Simulation summary

DD-r2SCAN predicts that As on O's site in beta-Ga2O3 (space group C2/m) (on the O site with 3 Ga neighbours at a mean 1.91 Å, net spin 1 μB at charge 0 and 0 μB at charge -1) (remark: one charge is never the lowest (negative U); such barriers missed their lab check, and real ones can be far lower) has a classical thermal barrier for electron capture from the 1D configuration-coordinate model, starting charge state 0 of 0.11 eV and a Marcus-theory energy barrier to electron capture, initial charge 0 of 0.11 eV.

HSE06 gives a Zr-site vacancy (V(Zr)) in monoclinic HZO (space group No. 7) (N↑ − N↓ equivalent to 0 μB at q = 0 and 1 μB at q = -1) (remark: the same atoms are lower as another defect; a lower electronic state was found; one vibration describes it poorly; the host also self-traps holes; such barriers missed their lab check, and real ones can be far lower) a classical h⁺ capture barrier (CCD curve crossing, q_initial = -1) of 0.41 eV.

r²SCAN gives a N atom occupying an O lattice site (N(O)) in low quartz (silicon dioxide) (N↑ − N↓ equivalent to 2 μB at q = +1 and 1 μB at q = 0) (remark: from an extrapolated curve; such barriers missed their lab check, and real ones can be far lower) a classical h⁺ capture barrier (CCD curve crossing, q_initial = 0) of 0.08 eV and a Marcus barrier for hole capture in charge state 0 of 0.10 eV.

HISS predicts that a defect pair of a H interstitial and a H interstitial (H(i)–H(i)) in monoclinic hafnium dioxide (space group No. 14) (total magnetic moment 1 μB for q = -1 and 0 μB for q = -2, metastable configuration at q = -1) (remark: one charge is never the lowest (negative U); it has rearranged away from the named sites; the pair isn't bound at some charges; such barriers missed their lab check, and real ones can be far lower) has a classical thermal barrier for electron capture from the 1D configuration-coordinate model, starting charge state -1 of 0.19 eV and a Marcus-theory energy barrier to electron capture, initial charge -1 of 0.17 eV.